The (10-10) surface of CaBi in P63/mmc (16.8 Å film) was studied in r2SCAN+SOC (remark: doubtful), where its density of states within about 0.2 eV of the Fermi level equals 0.320 states/eV per atom.
The (100) face of tetragonal CMn2Sc2Si2 in I4/mmm (t_film = 9.4 Å) was studied in PBEsol, where its density of states within about 0.2 eV of the Fermi level equals 0.804 states/eV per atom, its spin polarisation near the Fermi level equals -6.14 % and its largest spin moment on one atom equals 1.455 μB.
Within GAM, the (010) face of monoclinic Au3GaSn in P2_1/m (t_film = 8.4 Å) is found to have a density of states within about 0.2 eV of the Fermi level of 0.379 states/eV per atom.
Within HSE06, the (100) face of tetragonal Nb5W2 in I4/mmm (t_film = 4.8 Å) is found to have a density of states within about 0.2 eV of the Fermi level of 0.595 states/eV per atom.
The (110) face of tetragonal CoMgSc2 in P4/mmm (t_film = 6.6 Å) was studied in HSE06 (remark: doubtful), where its density of states within about 0.2 eV of the Fermi level equals 0.423 states/eV per atom.
The (10-10) face of trigonal Al3CoRu2 in P-3m1 (t_film = 10.8 Å) was studied in PBEsol, where its density of states within about 0.2 eV of the Fermi level equals 0.851 states/eV per atom.
tetragonal S4V5 in I4/m was studied in HSE06, where its density of states within about 0.2 eV of the Fermi level equals 0.394 states/eV per atom.
A (111) film of Mn8N (about 8 Å thick) was studied in r2SCAN (remark: doubtful: the cell isn't fully relaxed), where its density of states within about 0.2 eV of the Fermi level equals 0.714 states/eV per atom, its spin polarisation near the Fermi level equals -11.44 % and its largest spin moment on one atom equals 3.726 μB.
Within PBEsol, the (110) surface of Sc3Pd2Cu in P4/mmm (4.6 Å film) is found to have a density of states within about 0.2 eV of the Fermi level of 0.893 states/eV per atom.
Within BEEF-vdW, tetragonal Al5Co4Pd in P4/mmm is found to have a density of states within about 0.2 eV of the Fermi level of 0.369 states/eV per atom.
The (101) surface of Ir2AuSi2 in I4/mmm (6.9 Å film) was studied in r2SCAN, where its density of states within about 0.2 eV of the Fermi level equals 0.379 states/eV per atom.
Within HSE06, rhombohedral CuInPd2Sc4 in R-3m is found to have a density of states within about 0.2 eV of the Fermi level of 0.496 states/eV per atom.
Within TM, RuI3 in R-3 is found to have a density of states within about 0.2 eV of the Fermi level of 1.215 states/eV per atom.
The (110) face of tetragonal Ag4Au5Zn in P4/mmm (t_film = 8.1 Å) was studied in PBEsol (remark: doubtful), where its density of states within about 0.2 eV of the Fermi level equals 0.284 states/eV per atom.
Within AM05, the (10-11) surface of Ni2Se3 in R-3c (10.0 Å film) is found to have a density of states within about 0.2 eV of the Fermi level of 0.618 states/eV per atom.
Within r2SCAN, the (101) face of tetragonal Nb2Si2Ti in P4/mbm (t_film = 9.2 Å) is found to have a density of states within about 0.2 eV of the Fermi level of 0.499 states/eV per atom.
Within MVS, a film with its surfaces parallel to the (0001) planes of AuPt2Sn4 (with a thickness of about 9 Å, orientation given in the ordered crystal's own axes) is found to have a density of states within about 0.2 eV of the Fermi level of 0.598 states/eV per atom.
Within LDA, monoclinic PtSe3TeV in Pm is found to have a density of states within about 0.2 eV of the Fermi level of 0.461 states/eV per atom, a spin polarisation near the Fermi level of 59.47 % and a largest spin moment on one atom of 0.942 μB.
A (001) film of MoCo2 (about 8 Å thick ({0001} on the underlying hexagonal axes), with Ru for the outermost Co) was studied in PBEsol, where its density of states within about 0.2 eV of the Fermi level equals 1.086 states/eV per atom.
Within vdW-DF3-opt2, a film with its surfaces parallel to the (101) planes of NiTi2 (film thickness ~14 Å, {310}-oriented with respect to the parent cubic axes, Zr in place of the outermost Ti) is found to have a density of states within about 0.2 eV of the Fermi level of 0.919 states/eV per atom.
The (001) face of orthorhombic SrZn in Pnma (t_film = 9.3 Å) was studied in PBEsol, where its density of states within about 0.2 eV of the Fermi level equals 0.921 states/eV per atom.
The (10-11) surface of Cu2SnP2 in P-3m1 (5.9 Å film) was studied in HSE06, where its density of states within about 0.2 eV of the Fermi level equals 0.426 states/eV per atom.
Within PBEsol, the (100) face of tetragonal In4SbSe3 in I4/mmm (t_film = 5.9 Å) is found to have a density of states within about 0.2 eV of the Fermi level of 0.269 states/eV per atom.
The (001) face of tetragonal Ir2NiO6 in P4_2/mnm (t_film = 9.2 Å) was studied in BEEF-vdW, where its density of states within about 0.2 eV of the Fermi level equals 0.625 states/eV per atom, its spin polarisation near the Fermi level equals 28.30 % and its largest spin moment on one atom equals 1.077 μB.
rhombohedral CSScY in R3m was studied in r2SCAN+D3(BJ)-ATM, where its density of states within about 0.2 eV of the Fermi level equals 0.024 states/eV per atom.
LaPdCuGa in R3m was studied in HSE12s, where its density of states within about 0.2 eV of the Fermi level equals 0.581 states/eV per atom and its mean Fermi velocity equals 4.858 10⁵ m/s.
Within HSEsol, tetragonal As2CaFeNi in I-4m2 (remark: not the ground state) is found to have a density of states within about 0.2 eV of the Fermi level of 0.345 states/eV per atom, a spin polarisation near the Fermi level of -18.69 % and a largest spin moment on one atom of 3.021 μB.
Within rev-vdW-DF2, a 2D form of trigonal HfTe6Ti2 in P-31m (thickness of 2 layers) is found to have a density of states within about 0.2 eV of the Fermi level of 0.438 states/eV per atom.
Within r2SCAN, tetragonal Al5PtRh4 in P4/mmm is found to have a density of states within about 0.2 eV of the Fermi level of 0.259 states/eV per atom.
A film with its surfaces parallel to the (001) planes of Ge2IrLa (film thickness ~9 Å) was studied in optB86b-vdW, where its density of states within about 0.2 eV of the Fermi level equals 0.616 states/eV per atom.
The (10-10) face of trigonal Hf6In2N in P-3m1 (t_film = 10.8 Å) was studied in r2SCAN+SOC, where its density of states within about 0.2 eV of the Fermi level equals 0.969 states/eV per atom.
Within HSE06, the (11-20) face of rhombohedral AgSbSn2 in R-3m (t_film = 8.4 Å) (remark: doubtful) is found to have a density of states within about 0.2 eV of the Fermi level of 0.408 states/eV per atom.